Calculated properties

formula & symmetry & theory & electron effective mass m* [mₑ] \\
\hline
Zn$_{2}$SbBr & P$\bar{4}$m2, No. 115 & GGA-PBEsol & 0.12 \\
antiperovskite Mg$_{3}$NBi & - & LDA & 0.18 \\
HgGa$_{4}$P$_{4}$Se & R3m, No. 160 & optB86b-vdW & 0.07 \\
InHgF$_{3}$ & Pm$\bar{3}$m, No. 221 & TASK & 0.67 \\
PbB$_{2}$GeO$_{6}$ & R$\bar{3}$, No. 148 & r2SCAN+rVV10 & 0.59 \\
Sr$_{4}$SbCl$_{5}$ & Immm, No. 71 & r2SCAN+D3(BJ)-ATM & 0.43 \\
Cs2HgSnTe4 & I-42m & mBJ & 0.36 \\
LuAlB2O6 & R-3 & r2SCAN+D3(BJ)-ATM & 1.35 \\